Simulation summary

[HSE12] O3Sn2Zn (Pmn21), sheet, 2 layers thick: calculated band gap = 2.74 eV
[r²SCAN+SOC] gamma-Nb4N3 (I4/mmm), B substituting for N (site 2 of 2), 1 in 15: density of states within about 0.4 eV of the Fermi level = 0.407 states/eV per atom
[HSE06] AsCTi2 (R-3m), (11-20) surface, 7.9 Å slab (remark: doubtful: it includes the strain energy of another functional's geometry): surface energy = 1.93 J/m2
[HSEsol] fluorite NpO2, (110) surface, 9.4 Å slab (remark: doubtful: it includes the strain energy of another functional's geometry): surface energy = 1.47 J/m2
[HSE06] Cu2GePd6 (P-62m), neutral copper-on-palladium antisite defect (13-fold site), supercell size: 27 atoms, reference: pure elements (remark: doubtful: it includes the strain energy of another functional's geometry): formation energy = 0.17 eV
[HSE06] SrRh2As2 (I4/mmm), (101) surface, 11.4 Å film: density of states within about 0.2 eV of the Fermi level = 0.256 states/eV per atom
[WC] CSi7 (Pm): density of states within about 0.4 eV of the Fermi level = 0.104 states/eV per atom
[r²SCAN+rVV10] CuO6WZn2 (P1), neutral missing oxygen atom (site 5 of 6), cell size N_atoms = 30: net spin moment of the cell = 1 μB, largest spin moment on one atom = 0.596 μB
[r²SCAN+D3(BJ)] CaCl4S2Sr3 (Pm): formation energy = -2.71 eV/atom
[MACE-MPA-0 (machine-learned potential)] CoMn6Pt (P4/mmm), neutral missing manganese atom (next to 2 Co, 8 Mn and 2 Pt), supercell size: 32 atoms, reference: pure elements: formation energy = 1.81 eV
[vdW-DF3-opt1] AsB48C11 (Cm): calculated widest gap near the Fermi level = 2.714 eV, calculated gap between filled and empty levels = 0.000 eV
[optB88-vdW] Ba2As (I4/mmm), (100) surface, 4.9 Å film: density of states within about 0.2 eV of the Fermi level = 1.466 states/eV per atom
[r2SCAN] La10ZnAgPb6 (P-31m) (remark: doubtful: the cell and its end members may not have kept one structure): energy of mixing from La5ZnPb3 and La5AgPb3 in the P63/mcm structure = 2.482 meV/atom
[PBEsol] Mg6ZnGa (Amm2), In substituting for Ga, 1 in 8: substitution energy = -0.04 eV
[PBEsol] BaAgNiF6 (C2): volume = 16.2 Å³/atom
[rev-vdW-DF2] Br2Pb2S (Cmcm): mean electron effective mass = 0.34 m_e
[MACE-MPA-0 (machine-learned potential)] Co7Fe8Re (Cmmm), mid pair: interaction energy of the pair (negative for attraction) = -0.163 eV
[EAM (force field)] AgPd2Ti2 (P4/mbm), (100) surface, 3.7 Å slab: surface energy = 1.30 J/m2
[r²SCAN+D3(BJ)] ordered Mg0.125Zn0.875O (I-42m), phosphorus dopant on an oxygen site (next to 4 Zn), substitution level 1/16 (remark: doubtful): calculated widest gap near the Fermi level = 0.397 eV
[PBEsol] Cu4Ir2NiRu5 (Cm): mean distance from Ni to its 12 nearest neighbours = 2.613 Å, mean distance from Ru to its 12 nearest neighbours = 2.624 Å
[r2SCAN] Ag5SeTe2 (C2/c), (010) surface, 13.4 Å slab: density of states within about 0.2 eV of the Fermi level = 0.435 states/eV per atom
[SOGGA] CCoLa2Pd (P4/mmm), neutral palladium-on-cobalt antisite defect, supercell size: 30 atoms, reference: pure elements (remark: doubtful: it includes the strain energy of another functional's geometry): formation energy = -0.25 eV
[r2SCAN] La2PtSe (P63/mmc), (11-20) surface, 4.1 Å slab: ionization energy = 3.27 eV
[HSE06] Br2I4Rb2Tc (C2/m), (001) surface, 18.9 Å slab (remark: doubtful: it includes the strain energy of another functional's geometry): surface energy = 0.05 J/m2